First-principles data

At the r²SCAN on HSE06 geometries level, a N_C-Sn_C pair in diamond (carbon) (charge 0, spin 1/2, about Cs symmetry, nucleus: C with 4 C at 1.53 to 1.54 Å, 3.72 Å from the atom with the most spin, mean of 2 alike) shows a net spin on the atom (in its Voronoi cell) of 0.011 electrons.